{"formula": "baddeleyite-type TiO2", "sg": "P21/c", "case": "uniaxially strained by +2% along [010]", "xc": "HSE06 hybrid DFT", "maximum distance from O to its first-shell neighbors [Å]": 2.252, "mean ε_trans [%]": -0.578}
{"formula": "KTaI6", "sg": "C2/m", "xc": "rev-vdW-DF2", "volume per atom [Å^3/atom]": 42}
{"formula": "Hf3ZrPd4Ge4", "sg": "Cm", "xc": "optPBE-vdW", "electronic density of states near the Fermi level (within about 0.4 eV) [states/eV per atom]": 0.265}
{"formula": "Ti9Mn3CN2", "sg": "P-3m1", "xc": "HSE06 hybrid DFT", "electronic density of states near the Fermi level (within about 0.4 eV) [states/eV per atom]": 0.457, "spin polarization near the Fermi level [%]": -43.60, "max. atomic spin moment m_s [μ_B]": 4.323}
{"formula": "Li2CdSiSe2Te2", "sg": "Fmm2", "xc": "MACE-MPA-0 (machine-learned potential)", "formation energy [eV per atom]": -0.7}
{"formula": "UGa2", "sg": "P6/mmm", "xc": "DFT-LDA", "remark": "doubtful: the cell's symmetry or starting geometry may have kept it from a lower structure; without LO-TO splitting", "top zone-centre optical mode [cm^-1]": 184}
{"formula": "RhAg3Cu4", "sg": "P2/m", "case": "+0.8% (001) biaxial strain", "xc": "HSE06 hybrid DFT", "electronic density of states near the Fermi level (within about 0.2 eV) [states/eV per atom]": 0.356}
{"formula": "Mn2SiGe", "sg": "P21", "case": "+1.6% (001) biaxial strain", "xc": "HSE06 hybrid DFT", "electronic density of states near the Fermi level (within about 0.2 eV) [states/eV per atom]": 0.307, "spin polarization near the Fermi level [%]": -18.12, "max. atomic spin moment m_s [μ_B]": 2.892}